Computed values

- HfC (space group #225), vacancy-mediated palladium diffusion, substitutional on the Hf site, paired with V_Hf: RPBE on r2SCAN geometries (remark: not checked against measurements) vacancy–solute binding energy, positive for attraction 2.21 eV
- HfN (space group #225), vacancy-mediated niobium diffusion, substitutional on the Hf site, paired with V_Hf: r²SCAN (remark: not checked against measurements) vacancy–solute binding energy, positive for attraction 0.03 eV
- Ti5Si3 (space group P63/mcm), Be migration by the vacancy mechanism, on Ti's site, paired with a vacancy of Ti: PBEsol on r2SCAN geometries (remark: not checked against measurements) vacancy–solute binding energy, positive for attraction 0.08 eV
- NbAl3 (space group I4/mmm), Re migration by the vacancy mechanism, starting from Re on Al's site and a vacancy of Al, whose lowest pair has Re moved to Nb's site: RPBE on r2SCAN geometries (remark: not checked against measurements; the host rearranges differently round the pair and the lone vacancy) vacancy–solute binding energy, positive for attraction 0.68 eV
- RhAl (space group Pm-3m), Na migration by the vacancy mechanism, on Al's site, paired with a vacancy of Al: PBEsol on r2SCAN geometries (remark: not checked against measurements) vacancy–solute binding energy, positive for attraction -0.18 eV
- TaB2 (space group #191), vacancy-mediated nickel diffusion, substitutional on the Ta site, paired with V_Ta: PBEsol on r2SCAN geometries (remark: not checked against measurements) vacancy–solute binding energy, positive for attraction -0.01 eV
- ZrSi2 (space group #63), vacancy-mediated rhenium diffusion, Zr-site substitution with a V_Zr partner, c < a < b setting: optB86b-vdW on r2SCAN geometries (remark: not checked against measurements) vacancy–solute binding energy, positive for attraction 0.38 eV
- MoP (space group #187), vacancy-mediated gallium diffusion, substitutional on the P site, paired with V_P: PBEsol on r2SCAN geometries (remark: not checked against measurements) vacancy–solute binding energy, positive for attraction -0.01 eV
- NbSi2 (space group #180), vacancy-mediated osmium diffusion, substitutional on the Nb site, paired with V_Nb: r²SCAN (remark: not checked against measurements) vacancy–solute binding energy, positive for attraction 0.48 eV
- VN (space group #187), vacancy-mediated zirconium diffusion, on the V sublattice, in a pair with one V vacancy: PBEsol on r2SCAN geometries (remark: not checked against measurements; a structure wasn't relaxed in its final electronic state) vacancy–solute binding energy, positive for attraction 1.02 eV
- V2AlC (space group P63/mmc), Rh migration by the vacancy mechanism, on Al's site, paired with a vacancy of Al: RPBE on r2SCAN geometries (remark: not checked against measurements) vacancy–solute binding energy, positive for attraction -0.08 eV
- IrSi (space group Pnma), Cd migration by the vacancy mechanism, on Si's site, paired with a vacancy of Si, axes b < a < c: RPBE on r2SCAN geometries (remark: not checked against measurements) vacancy–solute binding energy, positive for attraction 0.50 eV